Calculated properties

crystal & space group & method & remark & heat of formation [eV per atom] \\
\hline
monoclinic ordered Mg0.8Zn0.2S0.6Se0.4 & No. 8 & PET-OMAD-S (machine-learned potential) & - & -1.2 \\
monoclinic ordered Y2NBr1.5Cl1.5 & No. 8 & TPSS & doubtful: it includes the strain energy of another functional's geometry & -2.1 \\
orthorhombic CdCaCu4Si2Te8 & No. 38 & PET-OMat-S (machine-learned potential) & - & -0.3 \\
triclinic HfBi2SrSO5 & No. 1 & PBEsol & - & -2.1 \\